Q: What does DFT-r2SCAN give for a regular Si-O bond near the interface of amorphous Al2O3 on amorphous SiO2 (0.4 Å into the amorphous Al2O3 from interface 1, total charge 0, reaction: Si-O + H2O → Si-OH + H-O) (remark: one path at one site in one model; only H's modes are counted, with one too many at the saddle; not checked against measurements)?
A: The ΔZPE of the forward barrier for H is -0.012 eV, the zero-point energy of the transition state minus that of the reactant state, with deuterium is -0.008 eV, the zero-point shift of the backward barrier, protium is 0.001 eV, the ΔE_ZPE,rev (D) is 0.000 eV, the reaction-energy shift from zero-point motion for ¹H is -0.012 eV and the ΔZPE of reaction for D is -0.009 eV.